1. Sb atom on the Si dangling-bond site, back-bonded to two Si and one O, near the Al2O3/Si(001) interface, 0.6 Å into the Si from interface 2, the lower (001) face of Si against Al2O3: r²SCAN (remark: one site in one model; not checked against measurements) passivation reaction energy (negative if exothermic) exchanging atoms with rhombohedral Sb and Si (Fermi level at mid-gap of Si) -0.69 eV
2. Si dangling bond (backed by three Si) with Sb in place of the Si near the interface of SiO2 on Si0.75Ge0.25(001) strained to Si, 0.8 Å into the Si0.75Ge0.25 from interface 2: HISS (remark: one site in one model; not checked against measurements) passivation reaction energy (negative if exothermic) exchanging atoms with rhombohedral Sb and Si (Fermi level at mid-gap of Si0.75Ge0.25) -1.14 eV